According to LAK on r²SCAN geometries, an In atom (with a share of the trapped electrons; neighbours O at 2.14, 2.19 and 2.25 Å; nearest metal In at 2.97 Å; 1.51 Å from the defect) at an O vacancy (charge 0; the missing O was bonded to 3 In and 1 Ga; nearest metals In at 1.5 Å, In at 2.1 Å, Ga at 2.5 Å, In at 2.8 Å and Ga at 3.5 Å) in amorphous InGaZnO4 (remark: such values missed their lab check, which had only other elements; a learned potential made the glass) has a C_Q(¹¹⁵In) of -313 MHz and a quadrupolar asymmetry of 0.47. According to r²SCAN, an In atom (bonded to 6 O at 2.08 to 2.29 Å) in amorphous In-Ga-Zn oxide (In:Ga:Zn = 4:2:3) (defect-free, quenched sample 5) (remark: such values missed their lab check, which had only other elements; a learned potential made the glass) has a C_Q(¹¹⁵In) of -258 MHz and a quadrupolar asymmetry of 0.57. According to HSE06 on r²SCAN geometries, an In atom (bonded to 6 O at 2.14 to 2.29 Å) in amorphous In-Ga oxide (In:Ga = 3:1) (defect-free, quenched sample 3) (remark: such values missed their lab check, which had only other elements; a learned potential made the glass) has a C_Q(¹¹⁵In) of -181 MHz. According to r²SCAN with semicore states, an In atom (bonded to 6 O at 2.06 to 2.37 Å) in glassy In2O3 (non-defective cell, melt-quench realization 2) (remark: such values missed their lab check, which had only other elements; a learned potential made the glass) has a C_Q(¹¹⁵In) of 219 MHz. At the r²SCAN level, an In atom (bonded to 5 O at 2.05 to 2.18 Å) in amorphous In-Ga-Zn oxide (In:Ga:Zn = 2:1:1) (defect-free, quenched sample 3) (remark: such values missed their lab check, which had only other elements; a learned potential made the glass) shows a C_Q(¹¹⁵In) of -242 MHz and a quadrupolar asymmetry of 0.63. At the LAK on r²SCAN geometries level, an In atom (bonded to 6 O at 2.11 to 2.41 Å) in amorphous phase of In-Ga-Zn-O with 10:1:1 cation stoichiometry (non-defective cell, melt-quench realization 4) (remark: such values missed their lab check, which had only other elements; a learned potential made the glass) shows a C_Q(¹¹⁵In) of 213 MHz. At the HSE06 on r²SCAN geometries level, an In atom (bonded to 5 O; 3.80 Å from the defect) at an O vacancy holding one H (charge -1; as H on metal; the missing O was bonded to 1 In and 3 Zn; nearest metals Zn at 1.5 Å, Zn at 2.0 Å, Zn at 2.1 Å, In at 2.1 Å and In at 3.5 Å) in amorphous In-Zn oxide (In:Zn = 1:3) (remark: such values missed their lab check, which had only other elements; a learned potential made the glass; it may ionize in a larger cell; metals trap two of the electrons, and in HSE06 such forms are almost never as stable as charge +1) shows a C_Q(¹¹⁵In) of 241 MHz.